Calculated properties

Experimentally, unstrained ZnS (21R, R3m) has a = 3.82, c = 65.52 Å. Experimentally, unstrained ZnS (phase not stated) has a density of 4.088 g/cm³ (single crystal, 300 K). According to PBE, 24R-ZnS [R3m, no. 160] (+1.5% (11-20) biaxial strain) has a cell parameter along the c axis of 76.65 Å, a mass density of 3.932 g cm⁻³, a ⟨d_NN⟩ of 2.367 Å, a minimum distance from S to its nearest neighbors of 2.366 Å, a longest S–neighbour distance in the first coordination sphere of 2.385 Å and a relative change in the (11-20) interplanar spacing of -1.082 %.

According to PBE, corundum-type V2O3 (under uniaxial strain of +1.5% in the [0001] direction) (remark: doubtful: the run may have ended in a false, metastable or unconverged electronic or spin state) has a net spin moment of 0.51 Bohr magnetons per atom.